Computed values

[HSEsol] Ba₇Bi₈TeCl₄₀ (space group No. 3), ISPIN = 1: calculated bandgap energy = 2.08 eV
[r2SCAN meta-GGA] NaLa₁₀Ru₄Rh₆Si₉ (space group No. 107): calculated bandgap energy = 0.00 eV